First-principles data

Compound, Space group, Theory, Result, measured
BaAg2PbS4 (barium silver lead sulfide), "I222, orthorhombic", HSE06 hybrid DFT, computed minimum vertical gap between the valence and conduction bands 0.77 eV, -
Li4Cu7S7, P3m1, r2SCAN meta-GGA, computed band-gap energy 0.00 eV, -
Sr2ZrTiO6, I4/m, GGA-PBE, formation energy from the elements -3.20 eV per atom, -
Li3LaAs2, P-3m1, GGA-PBE, magnetic moment 0.00 μ_B/atom, -
RuOCl2, "Cmmm, orthorhombic", GGA-PBE, magnetic moment 0.00 μ_B/atom, -
Li2HfN2 (lithium hafnium nitride), "P-3m1, trigonal", HSE06 hybrid DFT, volume per atom 9.9 Å³ per atom, -
La2SnTe3 (lanthanum tin telluride), "P42/nmc, tetragonal", "PBEsol, quasi-harmonic to first order", "PBEsol coefficient of linear thermal expansion (CLTE) at 300 K, averaged over the three axes 13.6 ppm/°C; average αL (PBEsol, 300–1000 K) 13.7 ppm/°C; average Grüneisen parameter at 300 K (PBEsol) 1.71; thermal pressure coefficient αK_T at 300 K (PBEsol) 2.29 MPa/K", -
Ba2Bi3F13 (barium bismuth fluoride), "P1, triclinic", GGA-PBE, magnetic moment 0.00 μ_B/atom, -
ScNi2P2, I4/mmm, r2SCAN meta-GGA, magnetic moment 0.00 μ_B/atom, -
Cs4Ni2Co2O9 (cesium nickel cobalt oxide), "P-3m1, trigonal", r2SCAN meta-GGA, density 4.21 g cm⁻³; E_hull (compound itself excluded from the hull) 93 meV/atom; E_coh per atom 4.06 eV per atom, -
NaBeAlP2 (sodium beryllium aluminum phosphide), "P21/m, monoclinic", HSE06 hybrid DFT, computed minimum vertical gap between the valence and conduction bands 2.10 eV; density 2.26 g cm⁻³; E_hull (compound itself excluded from the hull) 8 meV/atom, -
K5Na2O2F3, "I4/mmm, tetragonal", r2SCAN meta-GGA, formation energy from the elements -2.06 eV per atom, -
BaTa2O5F2, I4/mmm, r2SCAN+rVV10, magnetic moment 0.00 μ_B/atom, -
Rb2FeScO4 (rubidium iron scandium oxide), "Pc, monoclinic", r2SCAN+rVV10, magnetic moment 0.00 μ_B/atom, -
lithium metasilicate, "Cmc21, orthorhombic", HSE06 hybrid DFT, computed minimum vertical gap between the valence and conduction bands 7.49 eV; density 2.54 g cm⁻³; E_hull (compound itself excluded from the hull) -38 meV/atom, density 2.48 g/cm³
CaEu(CO3)2, R-3, r2SCAN meta-GGA, formation energy from the elements -2.39 eV per atom, -